First-principles data

* KRbNaBiF6 (F-43m): PBEsol+D3(BJ)-ATM effective mass of electrons 1.21 m₀
* VPd (Pmma), +0.75% [100] uniaxial strain: hybrid DFT (HSE06) frequency of the lowest Γ-point optical mode (negative values denote imaginary frequencies) -214.7 1/cm
* HfNbTa2Ge2 (Cmcm): DFT (PBEsol) (remark: doubtful: the cell and its end members may not have kept one structure) enthalpy of mixing ΔH_mix from the I4/mmm end members HfTaGe and NbTaGe -5.644 meV/atom
* Cd6S3SeTe2 (C2/m): PET-OMat-S (machine-learned potential) Voigt–Reuss–Hill shear modulus 23.14 GPa, Young's modulus (Voigt–Reuss–Hill average) 60.72 GPa, ν_H 0.312, longitudinal sound speed in the polycrystalline material 3.648 km s⁻¹, polycrystalline transverse sound velocity 1.907 km s⁻¹, Debye characteristic temperature from elastic data 220.1 K
* ordered Cd0.25Mg0.75Se (R-3m): DFT (PBEsol) static dielectric constant 21.5
* SbScO3 (R3m): DFT (r2SCAN) Debye characteristic temperature from elastic data 374.1 K
* Mg2Hg4Se3S3 (P1): PET-OMat-S (machine-learned potential) incompressibility 47 GPa
* CoSi2 (I4/mcm): GFN1-xTB (tight binding) (remark: without LO-TO splitting) highest phonon wavenumber at q = 0 (without LO–TO splitting) 367 1/cm